Computed values

| Crystal | Symmetry | System | Method | Remark | Result |
|---|---|---|---|---|---|
| CoMgMn2 | F-43m | - | HSE06 | not the ground state | largest spin moment on one atom 4.172 μB |
| famatinite-type As4GaIn3 | - | - | BEEF-vdW | - | volume 28.6 Å³ per atom |
| BrN3O3Ru | P63mc | lattice parameters set to FeN3O3Br values | r2SCAN+rVV10 | doubtful | hole mass (harmonic mean over directions) 2.374 m_e |
| C6I6 | P21/c | - | BEEF-vdW | - | theoretical smallest direct gap 1.241 eV |
| As3Ga6InN4 | R3m | (0001) plane strained biaxially by -0.5% | r²SCAN | - | lattice constant a 3.564 Å; lattice constant c 62.60 Å; density 5.888 g/cm³; mean distance to the nearest neighbour 2.067 Å; shortest distance from As to its first shell of neighbours 2.325 Å; longest distance from As to its first shell of neighbours 2.624 Å |
| NbPt4Se8Te2 | P3m1 | at 1 GPa | rVV10 | - | volume 22.7 Å³ per atom |
| InN5Sc2Y2 | Imm2 | - | PBEsol | - | median energy of the optical transitions 4.361 eV |
| C2N4O4Se3 | C2/c | lattice parameters set to C2N4O4S3 values | HSE06+D3(BJ) | - | theoretical smallest direct gap 1.755 eV; hole mass (harmonic mean over directions) 2.877 m_e |
| B4Fe4PdPt | P4/m | antiferromagnetic order between adjacent (001) planes | r²SCAN | - | magnetic moment 0.00 μB per atom |
| MgFePdPt | Pmmm | - | PBEsol | - | density of states within about 0.4 eV of the Fermi level 0.673 states/eV per atom; spin polarisation near the Fermi level -60.70 %; largest spin moment on one atom 3.078 μB |
| Al3CuNiPt | Pmm2 | at 5 GPa | r²SCAN | - | longest distance from Al to its first shell of neighbours 2.930 Å; change in volume -3.649 % |
| NiPtRh4 | Pm | - | HSEsol | - | magnetic moment 1.17 μB per atom |